Computed values

formula, space group, case, theory, remark, result
Si₂H₆ adsorbed on N(CH₃)₂-precovered Mo(321) with 3.6 N(CH₃)₂ per nm², -, 1.11 nm² cell, optB88-vdW//rev-vdW-DF2, "the same calculation in rev-vdW-DF2 missed its lab check on clean surfaces; an adsorbed state may be short-lived; only a state on top of the layer, and a chemisorbed one may have been missed; it may split as it lands", adsorbate binding energy (negative = attractive) -0.40 eV
"silicon (100) surface (2×1) whose dimers each carry one hydrogen atom and one OH group, with all the groups on the same side of the row", -, "N atom (in C12H31MoN4; bonded to H, 2 C and Mo; donating an H bond to O) of reacted Mo(NtBu)2(NMe2)2 (turned into C12H31MoN4 (with H from the slab, on O)), coverage 0.42 per nm²", HSE06 ΔSCF on r2SCAN+rVV10 geometries, "its lab check passed, but had no case like this; the surface is metastable, as it has a lower form; other products may be lower", "N 1s BE (vs. E_vac of the adsorbate-free surface, one-point calibration to experiment) 404.48 eV"
otherwise clean GaN(101̄0) containing one In in the nearest equivalent top site not bonded to the site, -, "reaction NH3(g) + CH3* → NH2* + CH4(g) (exchange with a surface group; the molecule's H atom bonds to the surface group's C atom, and the rest of the molecule stays on the surface) at a surface Ga atom, a neighbouring N bears H, 1.32 nm² cell", RPBE//r2SCAN+rVV10, not checked against measurements; a higher saddle may lie on the way; the barrier may be largely the molecule's release from another site; the saddle may be that of another motion, "forward activation energy, maximum minimum-to-transition-state rise 1.22 eV; E_TS − E(separated reactants) 0.25 eV; activation energy of the reverse step, largest rise from a minimum to a saddle 1.16 eV"
ordered Hf₀.₅Zr₀.₅O₂, Pc, "O-site F neighboring Hf-site Ti, polar orthorhombic phase, Hf and Zr in alternate (001) planes, charge -1, spin 1, on the O site with 2 Hf and 1 Zr at a mean 2.11 Å, about C1 symmetry, nucleus: O with 2 Zr at 2.11 to 2.18 Å, 1 Ti at 2.16 Å and 1 Hf at 2.17 Å, 2.16 Å from the atom with the most spin", PBEsol on HSE06 geometries, -, "¹⁷O A_iso 2.45 MHz; axial component of the ¹⁷O hyperfine tensor, (A∥ − A_iso)/2 0.73 MHz; e²qQ/h for ¹⁷O -0.96 MHz; Voronoi atomic spin population ρ 0.031 electrons"
a shorted capacitor of wurtzite AlN (0001) between Pt(111) electrodes, -, "8 cation planes thick, fcc Pt strained to fit the film, single domain, with 1/3 O added for each outermost cation at its top interface, polarized away from the top interface", LDA on r2SCAN+rVV10 geometries, not checked against measurements; an electrode reconstructed; an interface reacted, internal electric field along the film normal (positive along the polarization) 0.6 MV/cm
initially bare (110)-oriented rutile SnO₂ after a surface uptake of 3.1 × 10¹⁴ HBr/cm², -, "removal of one surface atom as H2O(g), 1.29 nm² cell", r2SCAN+rVV10, not checked against measurements; an upper bound; sensitive to the slab's thickness, "lowest removal energy found among the sites, with any ligands supplied by the surface 2.39 eV"
Ru(0001)/amorphous SiO₂/Ru(0001) with an excess of 1.1 O atoms nm⁻², -, O atom (bonded to 1 Si at 1.60 Å and 1 Ti at 1.82 Å with an angle of 155°; bonded to the added Ti; 3.8 Å into the amorphous SiO2 from the electrode's outer plane) at Ti on Si's site (2.6 Å into the amorphous SiO2 from the electrode's outer plane) in a stack, r2SCAN ΔSCF, atoms' shifts narrowly missed their lab check; one small model of the interface, defect-induced shift in the O 1s binding energy of the same atom -1.35 eV
amorphous SrTiO3, -, "reaction Sr-O + NH3 → Sr-NH2 + H-O of one molecule with one Sr-O bond, at one 2.41 Å bond picked for a low transition state, with the attacked Sr bonded to 7 O, and the leaving O to 2 Ti and 1 Sr at angles of 106° and 159° to the bond", r2SCAN+rVV10, this method missed its lab check on reaction energies; a learned potential made the glass; other bonds change too; the search is unsure in glasses with a metal; the attacked bond doesn't fully break, "ΔG_rxn (25 °C, each gas at 1 bar) 0.75 eV; ΔG_rxn (400 °C, each gas at 1 bar) 1.39 eV; ΔG_rxn (900 °C, each gas at 1 bar) 2.20 eV"
"rearranged form of amorphous HfO2 with F, then modified (added HF: 0.8 per nm²)", -, "recoil ejection of H from the surface, kick along the outward normal to the H atom, which has 1 H-O bond to the surface and lies 2.64 Å below the highest atom, 1.19 nm² cell at 0 K, one trajectory after a recoil of 7.959 eV", r2SCAN molecular dynamics, a learned potential made the glass, restoring force on H at 16.8 fs 0.77 eV/Å; restoring force on H at 23.24 fs 0.14 eV/Å; restoring force on H at 29.98 fs 0.02 eV/Å
oxygen vacancy in amorphous In–Ga–Zn–O (In:Ga:Zn = 1:3:6), -, mean over sites, HISS + transition-state theory with r2SCAN prefactors, a learned potential made the glass; not checked against measurements, "log10 of the vacancy hop rate (s⁻¹), lowest-barrier hop, charge state +2, 100 °C 1.6; log10 of the vacancy hop rate (s⁻¹), lowest-barrier hop, charge state +2, 250 °C 4.9; log10 of the vacancy hop rate (s⁻¹), lowest-barrier hop, charge state +2, 400 °C 6.7"
V_O with added F near the a-HfO₂/a-InGa₃Zn₂O₈ interface, -, 0.7 Å into the amorphous InGa3Zn2O8 from interface 1, r2SCAN, one site in one model; a nearby site is lower; a lower state of another sort isn't counted; a lower structure may be missing; not checked against measurements, "E_b(F) referenced to F interstitial 5.4 Å inside a-InGa₃Zn₂O₈, bound > 0, E_F = E_V of a-InGa₃Zn₂O₈ 1.12 eV"
amorphous Ga-Zn oxide (Ga:Zn = 2:1), -, "O atom (bonded to 3 Ga; to 3 Ga and 1 Zn without the defect; 3.49 Å from the defect) at an O vacancy (charge 0; the missing O was bonded to 3 Ga; nearest metals Ga at 1.6 Å, Ga at 1.7 Å, Zn at 3.4 Å, Zn at 3.4 Å and Ga at 3.5 Å)", LAK on r2SCAN geometries, such values missed their lab check; a learned potential made the glass; includes a lasting rearrangement of the glass, ¹⁷O quadrupolar coupling constant C_Q 4.37 MHz